DFT results

formula; symmetry; system; method; remark; formation energy [eV per atom]; expt.
Y2NiRh; #51; SL with (m, n) = (1, 1); DFT-PBEsol; -; -0.50; -
TaTiSi2; #26; SL with (m, n) = (2, 2); SCAN; doubtful: it includes the strain energy of another functional's geometry; -0.58; -
AgAuIn4; #187; SL with (m, n) = (1, 1); optB88-vdW; -; -0.04; -
Bi4TeSeS; #160; SL with (m, n) = (1, 1); r2SCAN+D3(BJ); -; -0.29; -
NaCuMnTe2; P3m1; -; vdW-DF-C09; doubtful: it includes the strain energy of another functional's geometry; -0.14; -
ordered LuSb0.5As0.5; #166; -; AM05; doubtful: it includes the strain energy of another functional's geometry; -1.19; -
BaSrAu3Al4As; #25; SL with (m, n) = (1, 1); PET-OMat-S (machine-learned potential); -; -0.61; -
HgIn2S4; I-4; -; DFT-PBEsol; -; -0.46; -
orthorhombic Cu2GeSe3; -; -; DFT-PBEsol; -; -0.23; formation enthalpy = -173.9 kJ/mol (298 K, EMF)
IrSn4; #68; -; mBEEF; -; -0.20; -
BeAlGaTe4; #1; SL with (m, n) = (2, 2); PET-OMat-S+D3(BJ) (machine-learned potential); -; -0.33; -
Au2Zn3Cu3; #47; SL with (m, n) = (1, 1); DFT-PBEsol; -; -0.15; -
AgRhCo; Pmm2; -; PET-OMat-S (machine-learned potential); -; 0.19; -
ordered Mo1.5W1.5Ge; #155; SL with (m, n) = (1, 1); r2SCAN-L; doubtful: it includes the strain energy of another functional's geometry; 0.05; -
CsAlAsH; #156; -; DFT-r2SCAN; -; -0.57; -
VTe2; #164; -; rVV10; -; -0.24; -
Ba2RuNbO6; #225; -; DFT-PBEsol; -; -2.58; -
Co2Ag; #139; -; DFT-PBEsol; -; 0.27; -
Ba2Pt2InSnGe4; P4mm; 1 + 1 superlattice; DFT-r2SCAN; -; -0.67; -
LaSc3P4; #65; -; DFT-r2SCAN; -; -1.65; -
CdHfPd2; #225; -; DFT-HSE06; -; -0.73; -
BiTaO4; #13; -; DFT (LDA); doubtful: it includes the strain energy of another functional's geometry; -2.56; -
Sr2Au; #225; -; WC; doubtful: it includes the strain energy of another functional's geometry; -0.49; -
chalcopyrite CuBSe2; I-42d; -; DFT (LDA); -; -0.13; -